First-principles data

HfGeSi2O8 (P3m1) by LDA => volume 20.6 Å³/atom
PdSe2 (Pa-3), uniaxial [110] strain of -2.4%, laterally clamped by PET-OMAD-S (machine-learned potential) => energy relative to the unstrained cell 4.124 meV/atom, uniaxial stress, positive in tension -2.952 GPa